Computed values

Within DFT (PBEsol), the band of the symmetric Si-Cl stretch of Cl bonded to Si (mixed with the motion of the slab's own bonds; Si-Si stretch of Si bonded to three Cl and Si; one mode per cell) at the reacting site after the step Si-H* + SiCl4 → Si-SiCl3* + HCl on hydrogen-terminated silicon (100)-(2×1) with one hydrogen atom at each end of every dimer (slab model with a cell area of 1.2 nm²) (remark: not checked against measurements; the product may have lower forms; less sure, as it couples to atoms that were held) is found to have an IIR per cell (E ⊥ surface) of 7.5 km/mol.
The band of the Si-O stretch of OH bonded to Hf and Si (mixed with the motion of the slab's own bonds; one mode per cell) at the reacting site before the step Hf-O-H* + ZrCl4 → Hf-O-ZrCl3* + HCl (earlier: HfCl4 binds at O-H and loses Cl as HCl, then H2O replaces the grafted group's Cl with OH, releasing HCl (three times)) on α-cristobalite SiO2(101) surface with 4.9 single silanol groups per nm² (slab model with a cell area of 1.6 nm²) was studied in rev-vdW-DF2 (remark: not checked against measurements), where its IIR per cell (E ⊥ surface) equals 15 km/mol.